Simulation summary

1. tetragonal Mn1 O4 Pt1 (No. 109): r²SCAN net spin moment 0.0 μB/atom
2. monoclinic Cs2 F6 Th1 (No. 12): GGA-PBEsol calculated Eg^dir 6.63 eV
3. half-Heusler LiCaP: r²SCAN+rVV10 net spin moment 0.0 μB/atom
4. AgBiSeBr2 (Cmc21): HSE06+D3 net spin moment 0.0 μB/atom